Relaxed structures from a DFT study of Pd on Si's site at the 30° Shockley partial in Si (Fd-3m)

They can include metastable forms and reference structures, such as a clean host or a free molecule. Learned potentials proposed many of the starting structures, and made any amorphous part.

The defect in the dipole's cell (PdSi575, charge +2), relaxed in r2SCAN:
576
Lattice="20.5541 -18.8822 0.9265 19.5229 18.8822 -0.7957 0 0 15.3992" pbc="T T T"
Si 11.989 9.034 -0.318
Si 27.569 9.814 -0.267
Si 16.495 5.89 -0.151
Si 25.379 6.672 -0.165
Si 25.359 9.021 -0.182
Si 14.225 9.824 -0.213
Si 14.247 12.198 -0.203
Si 16.548 3.533 -0.08
Si 23.223 3.529 -0.056
Si 23.169 5.883 -0.117
Si 18.721 6.668 -0.121
Si 18.703 9.026 -0.142
Si 20.927 9.806 -0.137
Si 20.938 12.164 -0.114
Si 23.157 12.949 -0.14
Si 16.493 12.959 -0.131
Si 16.55 15.319 -0.063
Si 23.196 15.306 -0.074
Si 21.014 2.741 -0.035
Si 18.793 16.108 -0.036
Si 12.379 -0.411 0.143
Si 18.918 -0.397 0.089
Si 14.552 0.39 0.073
Si 21.127 0.386 0.074
Si 27.742 0.434 0.073
Si 19.049 -2.753 0.187
Si 12.422 -2.779 0.266
Si 25.752 -2.748 0.276
Si 28.088 -6.658 0.413
Si 10.288 -6.038 0.433
Si 10.284 -3.729 0.433
Si 30.32 -5.834 0.514
Si 30.327 -3.444 0.467
Si 8.049 -6.734 0.551
Si 5.879 -2.772 0.663
Si 32.594 -2.708 0.814
Si 5.959 -0.392 0.836
Si 3.794 0.413 0.926
Si 39.528 -0.404 1.036
Si 37.324 0.398 1.074
Si 32.79 -0.362 1.227
Si 4.067 2.767 1.157
Si 6.334 3.533 1.238
Si 6.378 5.898 1.32
Si 33.106 3.605 1.428
Si 33.129 5.941 1.481
Si 8.626 6.651 1.521
Si 28.696 6.709 1.619
Si 28.686 9.048 1.634
Si 10.874 9.843 1.582
Si 9.188 -0.624 1.712
Si 10.949 2.696 1.681
Si 30.898 2.869 1.671
Si 13.133 5.883 1.682
Si 15.351 9.037 1.726
Si 13.172 3.519 1.765
Si 26.529 3.559 1.827
Si 19.838 5.883 1.815
Si 26.494 5.907 1.758
Si 15.363 6.673 1.756
Si 22.056 6.664 1.807
Si 22.034 9.018 1.787
Si 17.585 9.811 1.777
Si 24.251 9.8 1.751
Si 24.253 12.15 1.77
Si 17.603 12.172 1.798
Si 19.833 12.954 1.816
Si 17.676 2.746 1.87
Si 24.335 2.748 1.878
Si 19.894 3.526 1.879
Si 19.887 15.312 1.885
Si 22.112 16.108 1.869
Si 15.598 -0.399 2.047
Si 22.248 -0.401 2.01
Si 28.808 -0.381 2.014
Si 11.247 0.37 2.039
Si 17.806 0.391 2.013
Si 24.442 0.394 1.996
Si 17.959 -16.121 2.086
Si 20.184 -15.323 2.067
Si 20.238 -12.964 2.15
Si 20.176 -3.537 2.122
Si 15.726 -2.755 2.132
Si 22.394 -2.755 2.133
Si 15.819 -12.163 2.202
Si 22.468 -12.18 2.167
Si 15.821 -9.813 2.231
Si 22.486 -9.819 2.2
Si 18.037 -9.03 2.194
Si 24.718 -9.041 2.249
Si 18.014 -6.675 2.184
Si 24.707 -6.679 2.231
Si 13.57 -5.91 2.243
Si 20.232 -5.893 2.176
Si 13.526 -3.555 2.193
Si 26.898 -3.53 2.238
Si 11.387 -9.073 2.347
Si 26.938 -5.892 2.311
Si 9.171 -2.884 2.324
Si 29.121 -2.709 2.324
Si 30.877 0.609 2.27
Si 29.2 -9.849 2.406
Si 11.374 -6.733 2.369
Si 31.448 -6.657 2.467
Si 6.943 -5.959 2.494
Si 6.962 -3.62 2.54
Si 33.696 -5.902 2.648
Si 33.745 -3.538 2.717
Si 7.258 0.368 2.69
Si 36.012 -2.773 2.798
Si 2.719 -0.405 2.837
Si 0.525 0.4 2.879
Si 36.284 -0.418 3.004
Si 34.117 0.387 3.071
Si 7.478 2.708 3.148
Si 34.199 2.762 3.298
Si 32.027 6.715 3.425
Si 9.747 3.436 3.537
Si 9.751 5.827 3.479
Si 11.99 9.032 3.534
Si 29.791 3.715 3.56
Si 29.786 6.023 3.555
Si 11.986 6.651 3.58
Si 14.229 9.812 3.642
Si 27.581 9.809 3.586
Si 14.314 2.739 3.732
Si 27.65 2.771 3.741
Si 16.489 5.89 3.701
Si 23.176 5.886 3.735
Si 18.716 6.666 3.73
Si 25.386 6.681 3.688
Si 18.701 9.026 3.707
Si 25.364 9.03 3.67
Si 20.926 9.808 3.713
Si 14.253 12.179 3.658
Si 20.942 12.167 3.734
Si 16.494 12.952 3.725
Si 23.165 12.952 3.709
Si 21.019 2.744 3.817
Si 16.54 3.529 3.773
Si 23.227 3.532 3.799
Si 16.554 15.312 3.798
Si 23.216 15.311 3.771
Si 18.792 16.105 3.821
Si 18.948 -0.394 3.938
Si 21.151 0.39 3.93
Si 27.695 0.406 3.907
Si 21.278 -16.116 3.986
Si 16.882 -15.316 4.033
Si 23.518 -15.321 4.013
Si 19.057 -2.75 4.037
Si 12.227 -0.428 4.048
Si 25.523 -0.4 3.95
Si 14.441 0.388 3.954
Si 16.918 -12.96 4.11
Si 23.577 -12.961 4.095
Si 19.137 -12.173 4.083
Si 19.146 -9.815 4.117
Si 21.37 -9.034 4.122
Si 21.351 -6.676 4.11
Si 16.903 -5.893 4.11
Si 23.577 -5.898 4.141
Si 16.847 -3.539 4.058
Si 23.524 -3.541 4.08
Si 12.416 -2.775 4.123
Si 25.745 -2.747 4.126
Si 25.819 -12.186 4.162
Si 12.508 -9.836 4.246
Si 25.844 -9.818 4.187
Si 14.713 -9.032 4.165
Si 14.692 -6.681 4.158
Si 28.084 -9.039 4.305
Si 28.092 -6.66 4.26
Si 10.245 -5.917 4.29
Si 10.225 -3.556 4.297
Si 30.344 -3.453 4.3
Si 8.045 -6.727 4.404
Si 30.33 -5.84 4.356
Si 5.92 -2.794 4.506
Si 32.633 -2.738 4.638
Si 6.135 -0.431 4.625
Si 3.926 0.393 4.728
Si 30.942 0.605 4.73
Si 39.513 -0.409 4.925
Si 33.004 -0.408 4.973
Si 37.326 0.397 4.976
Si 4.085 2.756 4.997
Si 6.346 3.522 5.072
Si 33.137 3.611 5.244
Si 6.385 5.891 5.161
Si 33.142 5.947 5.323
Si 30.939 2.858 5.381
Si 8.63 6.648 5.366
Si 10.873 9.844 5.432
Si 10.92 2.682 5.547
Si 13.122 5.873 5.537
Si 28.696 6.723 5.515
Si 28.687 9.058 5.508
Si 13.156 3.504 5.62
Si 26.498 5.902 5.609
Si 15.356 6.664 5.611
Si 15.35 9.029 5.582
Si 22.033 9.019 5.637
Si 17.585 9.805 5.628
Si 24.249 9.801 5.603
Si 24.247 12.149 5.627
Si 17.608 12.166 5.649
Si 29.004 -0.354 5.744
Si 17.678 2.749 5.717
Si 24.345 2.745 5.73
Si 19.895 3.529 5.728
Si 26.543 3.55 5.663
Si 19.839 5.885 5.664
Si 22.057 6.665 5.657
Si 19.837 12.951 5.666
Si 19.897 15.31 5.733
Si 22.124 16.108 5.712
Si 17.826 0.395 5.842
Si 17.962 -16.117 5.942
Si 20.186 -15.317 5.923
Si 15.629 -0.399 5.857
Si 22.254 -0.4 5.882
Si 24.456 0.391 5.873
Si 20.24 -12.959 6.002
Si 15.828 -12.156 6.047
Si 22.469 -12.173 6.02
Si 18.041 -9.026 6.046
Si 18.015 -6.671 6.038
Si 20.233 -5.891 6.029
Si 13.533 -3.556 6.043
Si 20.177 -3.534 5.975
Si 15.731 -2.754 5.975
Si 22.395 -2.754 5.986
Si 11.091 0.35 5.988
Si 15.825 -9.807 6.082
Si 22.49 -9.811 6.051
Si 24.723 -9.032 6.1
Si 24.718 -6.668 6.079
Si 13.576 -5.909 6.087
Si 26.923 -3.511 6.079
Si 11.388 -9.069 6.175
Si 11.378 -6.732 6.172
Si 26.952 -5.878 6.156
Si 29.159 -2.69 6.152
Si 29.201 -9.851 6.255
Si 31.445 -6.656 6.32
Si 9.145 -2.875 6.302
Si 6.938 -5.966 6.354
Si 6.944 -3.626 6.423
Si 33.695 -5.909 6.502
Si 33.746 -3.547 6.571
Si 2.788 -0.404 6.641
Si 7.091 0.397 6.642
Si 36.004 -2.771 6.653
Si 0.595 0.4 6.699
Si 36.208 -0.409 6.883
Si 34.022 0.422 6.943
Si 9.142 -0.622 6.955
Si 7.448 2.726 7.018
Si 34.175 2.781 7.149
Si 9.744 5.834 7.334
Si 32.034 6.716 7.27
Si 9.731 3.445 7.394
Si 29.861 3.549 7.38
Si 29.834 5.904 7.392
Si 11.981 6.655 7.433
Si 11.988 9.036 7.385
Si 27.572 9.808 7.447
Si 25.382 6.673 7.536
Si 25.36 9.021 7.519
Si 14.227 9.816 7.496
Si 14.252 12.186 7.514
Si 14.326 2.739 7.579
Si 27.669 2.767 7.58
Si 16.546 3.534 7.622
Si 23.226 3.527 7.645
Si 16.493 5.892 7.552
Si 23.171 5.882 7.585
Si 18.72 6.669 7.581
Si 18.701 9.027 7.56
Si 20.926 9.807 7.565
Si 20.936 12.166 7.588
Si 16.497 12.952 7.573
Si 23.156 12.95 7.563
Si 16.561 15.311 7.645
Si 23.195 15.308 7.628
Si 27.885 0.427 7.694
Si 21.016 2.742 7.666
Si 18.802 16.107 7.668
Si 21.293 -16.114 7.832
Si 12.376 -0.411 7.844
Si 18.922 -0.395 7.798
Si 25.663 -0.392 7.771
Si 14.547 0.391 7.775
Si 21.133 0.387 7.788
Si 16.871 -15.317 7.884
Si 23.53 -15.322 7.854
Si 23.584 -12.961 7.94
Si 19.136 -12.173 7.935
Si 16.842 -3.536 7.911
Si 23.539 -3.531 7.926
Si 19.052 -2.75 7.889
Si 16.916 -12.959 7.961
Si 25.825 -12.19 8.007
Si 19.15 -9.814 7.968
Si 25.847 -9.82 8.034
Si 14.71 -9.034 8.016
Si 21.374 -9.03 7.973
Si 14.683 -6.684 8.011
Si 21.359 -6.671 7.959
Si 16.896 -5.891 7.962
Si 23.587 -5.891 7.989
Si 12.422 -2.78 7.967
Si 25.768 -2.745 7.969
Si 12.495 -9.821 8.095
Si 28.092 -6.657 8.109
Si 10.288 -6.039 8.136
Si 10.282 -3.73 8.135
Si 28.085 -9.038 8.153
Si 30.326 -5.831 8.208
Si 30.337 -3.44 8.152
Si 8.05 -6.738 8.259
Si 5.878 -2.773 8.364
Si 32.622 -2.74 8.486
Si 5.955 -0.391 8.539
Si 3.789 0.413 8.63
Si 39.572 -0.409 8.745
Si 32.937 -0.412 8.841
Si 37.385 0.396 8.785
Si 4.066 2.767 8.858
Si 6.333 3.534 8.939
Si 6.378 5.899 9.02
Si 33.131 3.61 9.115
Si 33.142 5.945 9.174
Si 8.626 6.654 9.221
Si 30.936 2.846 9.33
Si 28.715 6.678 9.335
Si 28.695 9.026 9.347
Si 10.873 9.852 9.284
Si 9.185 -0.624 9.412
Si 10.948 2.696 9.381
Si 13.132 5.884 9.383
Si 26.504 5.895 9.449
Si 15.351 9.036 9.434
Si 13.17 3.52 9.466
Si 26.545 3.546 9.502
Si 19.838 5.883 9.515
Si 15.362 6.672 9.461
Si 22.056 6.663 9.507
Si 22.034 9.018 9.487
Si 17.584 9.811 9.48
Si 24.251 9.799 9.452
Si 24.252 12.149 9.472
Si 17.603 12.172 9.504
Si 19.832 12.954 9.52
Si 17.676 2.746 9.57
Si 24.351 2.742 9.57
Si 19.894 3.526 9.578
Si 19.887 15.313 9.592
Si 22.112 16.109 9.573
Si 15.595 -0.4 9.747
Si 22.299 -0.397 9.707
Si 28.937 -0.36 9.701
Si 11.243 0.37 9.739
Si 17.801 0.391 9.714
Si 24.519 0.391 9.686
Si 17.968 -16.118 9.787
Si 20.19 -15.32 9.769
Si 20.184 -3.532 9.822
Si 15.725 -2.755 9.833
Si 22.405 -2.751 9.832
Si 31.067 0.576 9.802
Si 20.242 -12.961 9.852
Si 15.828 -12.158 9.901
Si 22.471 -12.177 9.868
Si 15.826 -9.809 9.931
Si 22.49 -9.815 9.901
Si 18.042 -9.026 9.895
Si 24.723 -9.036 9.949
Si 18.019 -6.671 9.884
Si 24.714 -6.672 9.929
Si 13.57 -5.911 9.945
Si 20.238 -5.888 9.876
Si 13.525 -3.556 9.895
Si 26.916 -3.522 9.931
Si 26.947 -5.886 10.008
Si 9.17 -2.884 10.025
Si 29.143 -2.701 10.019
Si 29.2 -9.845 10.107
Si 11.388 -9.076 10.051
Si 11.374 -6.736 10.072
Si 31.444 -6.644 10.173
Si 6.942 -5.96 10.197
Si 6.962 -3.62 10.241
Si 33.692 -5.889 10.357
Si 33.736 -3.519 10.425
Si 7.256 0.369 10.39
Si 36.013 -2.771 10.498
Si 2.72 -0.404 10.549
Si 0.528 0.4 10.598
Si 36.328 -0.424 10.703
Si 34.164 0.375 10.731
Si 7.478 2.709 10.848
Si 34.197 2.745 10.989
Si 32.028 6.694 11.123
Si 9.747 3.437 11.237
Si 9.751 5.829 11.179
Si 11.988 9.036 11.234
Si 29.822 3.609 11.275
Si 29.809 5.947 11.271
Si 11.985 6.654 11.28
Si 14.225 9.821 11.347
Si 27.583 9.801 11.286
Si 14.314 2.738 11.432
Si 27.64 2.779 11.431
Si 16.489 5.887 11.401
Si 23.179 5.882 11.43
Si 18.716 6.666 11.43
Si 25.391 6.671 11.381
Si 18.701 9.026 11.408
Si 25.366 9.022 11.367
Si 20.926 9.807 11.413
Si 14.245 12.193 11.365
Si 20.942 12.167 11.435
Si 16.489 12.958 11.429
Si 23.165 12.952 11.409
Si 21.024 2.742 11.512
Si 16.54 3.528 11.473
Si 23.234 3.526 11.49
Si 16.544 15.318 11.505
Si 23.217 15.311 11.473
Si 18.784 16.107 11.526
Si 18.956 -0.396 11.629
Si 21.163 0.388 11.614
Si 27.807 0.436 11.627
Si 21.278 -16.114 11.691
Si 16.876 -15.319 11.733
Si 23.518 -15.32 11.715
Si 19.057 -2.752 11.735
Si 12.225 -0.429 11.748
Si 25.607 -0.398 11.654
Si 14.438 0.387 11.654
Si 16.917 -12.964 11.811
Si 23.578 -12.959 11.797
Si 19.136 -12.174 11.785
Si 19.147 -9.815 11.818
Si 21.372 -9.031 11.823
Si 21.356 -6.672 11.81
Si 16.902 -5.897 11.809
Si 23.584 -5.892 11.84
Si 16.848 -3.542 11.757
Si 23.537 -3.533 11.778
Si 12.415 -2.776 11.824
Si 25.767 -2.746 11.825
Si 25.819 -12.184 11.862
Si 12.506 -9.852 11.947
Si 25.845 -9.816 11.887
Si 14.71 -9.041 11.866
Si 14.691 -6.689 11.859
Si 28.083 -9.035 12.006
Si 28.089 -6.655 11.962
Si 10.245 -5.919 11.991
Si 10.224 -3.558 11.997
Si 30.326 -3.437 12.012
Si 8.046 -6.732 12.105
Si 30.32 -5.828 12.065
Si 5.92 -2.792 12.206
Pd 30.675 0.497 12.221
Si 32.581 -2.665 12.315
Si 6.135 -0.429 12.328
Si 3.927 0.394 12.435
Si 32.848 -0.274 12.546
Si 39.492 -0.407 12.642
Si 37.296 0.4 12.698
Si 4.086 2.758 12.698
Si 6.347 3.523 12.772
Si 33.076 3.52 12.947
Si 6.386 5.892 12.861
Si 33.105 5.886 13.024
Si 30.881 2.671 13.148
Si 8.631 6.651 13.066
Si 10.873 9.849 13.133
Si 10.921 2.683 13.246
Si 13.123 5.873 13.235
Si 28.702 6.696 13.208
Si 28.69 9.039 13.203
Si 13.156 3.505 13.319
Si 26.495 5.898 13.308
Si 15.356 6.664 13.31
Si 15.35 9.03 13.28
Si 22.034 9.017 13.334
Si 17.584 9.807 13.328
Si 24.25 9.797 13.299
Si 24.249 12.146 13.324
Si 17.606 12.168 13.349
Si 17.681 2.746 13.414
Si 24.341 2.745 13.427
Si 19.898 3.527 13.424
Si 26.538 3.547 13.365
Si 19.841 5.883 13.361
Si 22.058 6.663 13.352
Si 19.836 12.952 13.365
Si 19.895 15.311 13.432
Si 22.122 16.109 13.412
Si 17.828 0.392 13.533
Si 24.461 0.39 13.549
Si 17.954 -16.115 13.645
Si 20.181 -15.317 13.625
Si 15.631 -0.4 13.552
Si 22.257 -0.403 13.563
Si 28.961 -0.265 13.641
Si 20.239 -12.958 13.704
Si 15.8 -12.194 13.748
Si 22.468 -12.17 13.72
Si 18.028 -9.042 13.746
Si 18.009 -6.683 13.737
Si 20.228 -5.897 13.728
Si 13.532 -3.559 13.742
Si 20.175 -3.539 13.673
Si 15.73 -2.756 13.673
Si 22.394 -2.757 13.682
Si 11.093 0.351 13.687
Si 15.809 -9.834 13.781
Si 22.492 -9.808 13.751
Si 24.726 -9.026 13.8
Si 24.722 -6.658 13.781
Si 13.575 -5.913 13.786
Si 26.933 -3.486 13.788
Si 11.387 -9.077 13.873
Si 11.378 -6.739 13.871
Si 26.96 -5.863 13.861
Si 29.176 -2.638 13.88
Si 29.201 -9.848 13.955
Si 31.439 -6.649 14.021
Si 6.937 -5.962 14.049
Si 9.145 -2.874 14.001
Si 6.945 -3.624 14.12
Si 33.676 -5.865 14.195
Si 33.707 -3.482 14.264
Si 2.78 -0.404 14.344
Si 7.096 0.398 14.341
Si 35.978 -2.755 14.352
Si 0.584 0.4 14.406
Si 36.088 -0.387 14.574
Si 33.85 0.438 14.641
Si 9.145 -0.621 14.655
Si 7.45 2.727 14.717
Si 34.152 2.777 14.864
Si 9.745 5.834 15.032
Si 32.02 6.694 14.969
Si 9.733 3.446 15.093
Si 29.836 3.516 15.101
Si 29.821 5.885 15.096
Si 11.982 6.654 15.131
Si 14.328 2.738 15.277
Si 27.632 2.779 15.306
Si 21.29 -16.115 15.532
Si 25.563 -0.402 15.493
Si 16.855 -15.323 15.587
Si 23.528 -15.322 15.554
Si 23.583 -12.962 15.64
Si 19.127 -12.178 15.634
Si 16.839 -3.54 15.608
Si 23.527 -3.539 15.626
Si 16.905 -12.967 15.662
Si 25.825 -12.191 15.706
Si 19.144 -9.82 15.667
Si 25.846 -9.821 15.734
Si 14.703 -9.045 15.715
Si 21.368 -9.035 15.672
Si 14.68 -6.691 15.709
Si 21.353 -6.677 15.659
Si 16.892 -5.897 15.66
Si 23.579 -5.896 15.69
Si 12.49 -9.836 15.793
Si 28.083 -9.039 15.853
